Simulation summary

Within HSE, orthorhombic Pb2ZrTiO6 (PZT 50/50) [Amm2] is found to have a theoretical Eg of 3.9 eV.
half-Heusler LuNiBi [F-43m] was studied in HSE, where its theoretical Eg equals 0.2 eV.
Within HSE, Na2Cr3Hf4Si3O24 [P-1] is found to have a theoretical Eg of 1.1 eV.
hawleyite (cadmium sulphide) was studied in an optimally tuned hybrid with spin-orbit coupling, where its theoretical Eg equals 2.6 eV. As measured, it has a band gap of 2.4 eV (sphalerite).